According to PBE0-D3(BJ) on r²SCAN+rVV10 geometries, one CO2 molecule in hydrogenated amorphous silicon carbon nitride (SiCN:H) with 39 at.% H (model composition Si36N22C28H54) (lowest-energy solute site in one amorphous cell, centred 2.51 Å from the nearest atom of the solute-free host, minimum solute–host separation r(O–H) = 2.20 Å) (remark: not checked against measurements; the glass is a bond-switching model; for the intact gas, which may also react with the glass) has a binding energy of the dissolved species in the host (free gas as zero, negative if bound) of -0.53 eV.
According to ωB97X-D3(BJ), gaseous CH2SiH3⁻ (singlet, anion of: silylmethyl radical) has a Hirshfeld charge of the CH2 group of -0.63 e and a Hirshfeld charge of the SiH3 group of -0.37 e.
At the RPBE//rev-vdW-DF2 level, dissociation of adsorbed Ru(cyclo[CCHCHCHCH]) into Ru* and cyclo[CCHCHCHCH]* on Ru(0001) (remark: this method puts whole depositions too far uphill) shows a ΔEr (each adsorbed species calculated separately) of 0.42 eV.
At the PBE0-D3(BJ) on r²SCAN+rVV10 geometries level, the reaction Al-O + H2O → Al-OH + H-O of one molecule with one Al-O bond in MgAl2O4 in the amorphous state (one site chosen for a low-lying TS, bond length 1.84 Å, attacked Al neighbors: 5 O, leaving O neighbors: 2 Al + 1 Mg, angles to the bond: 94°, 141°) (remark: barely checked against measurements; a learned potential made the glass; other bonds change too; probably about 0.2 eV too low, to judge by coupled cluster on molecules; the search is unsure in glasses with a metal; includes the molecule's move from another atom, where it may react more easily; leaves out any barrier to the bond's final parting) shows an activation energy relative to the molecule's lowest-energy state next to the bond of 0.53 eV.